Formula, Symmetry, Case, Method, Remark, Formation energy per atom [eV atom⁻¹]
Mg3PtPd, Cmcm, -, DFT-r2SCAN, -, -0.7
Mg8Ag2In, Imm2, -, MACE-MPA-0 (machine-learned potential), -, -0.1
TaSi3Ge4, P-43m, -, DFT-PBEsol, -, 0.4
Sr2Pb4TeSe5, C2, -, DFT-HSE06, -, -1.1
SiGeC3, Cm, -, vdW-DF3-opt1, doubtful: it includes the strain energy of another functional's geometry, 0.4
ZnHfN2, R-3m, -, PET-OMat-S (machine-learned potential), -, -1.0
stannite copper cadmium germanium sulfide, -, -, DFT-PBEsol, -, -0.5
Ag7Al, I4/mmm, -, r2SCAN+SOC, doubtful: it includes the strain energy of another functional's geometry, 0.0
PtCoNiCu3, Cm, -, DFT-r2SCAN, -, 0.0
MoW3ReS9Te, Cm, -, r2SCAN+D3(BJ), -, -0.8
SrCo2Ga5, Immm, -, DFT-PBEsol, -, -0.4
ScMo2Al2In2, Imm2, -, DFT-HSE06, -, -0.1
Ta7Se12, C2/m, "sheet, layer count 1", PET-OMat-S (machine-learned potential), doubtful: it includes the strain energy of another functional's geometry, -0.8
Sc3Sb2Te, C2/m, -, OFR2, doubtful: it includes the strain energy of another functional's geometry, -1.1
NbO2I, Pnma, -, r2SCAN+rVV10, -, -2.4
Ca3AgIn2, P4/mmm, -, DFT-r2SCAN, -, -0.5
Hf3Au2Al, Fd-3m, -, vdW-DF-cx, doubtful: it includes the strain energy of another functional's geometry, -0.4
Ti2RhN, R-3m, -, MACE-MPA-0 (machine-learned potential), -, -1.2
MgCuP, F-43m, -, PET-OMat-S (machine-learned potential), -, -0.4
ScPtAl, Pnma, -, optPBE-vdW, doubtful: it includes the strain energy of another functional's geometry, -1.2
Zr2NiCu, P21/m, -, PET-OMat-S (machine-learned potential), -, -0.3
ordered Sn0.5Ge0.5Te, Pmc21, "sheet, layer count 1", rVV10, -, 0.0
BaAg4As2, P42/mnm, -, PET-MAD-S 1.6 (machine-learned potential), -, -0.4
Ba4SiGe7, R3, -, DFT-r2SCAN, -, -0.6